DFT results

Yb2SnGe2 (P4/mbm) by r2SCAN (remark: metallic, and in good metals electrons carry most of the heat) → B/G ratio 1.82, longitudinal sound velocity v_L 3.42 km s⁻¹, transverse sound velocity 1.92 km s⁻¹, Debye sound velocity v_D 2.14 km s⁻¹, characteristic Debye temperature Θ 224 K, minimum lattice thermal conductivity κ_min 0.50 W/m-K
CCaRu2Zn2 (P4/mmm, #123) by r2SCAN (remark: metallic, and in good metals electrons carry most of the heat) → B/G ratio 2.04, longitudinal sound velocity v_L 5.81 km s⁻¹, transverse sound velocity 3.17 km s⁻¹, Debye sound velocity v_D 3.53 km s⁻¹, characteristic Debye temperature Θ 424 K, minimum lattice thermal conductivity κ_min 1.1 W/m-K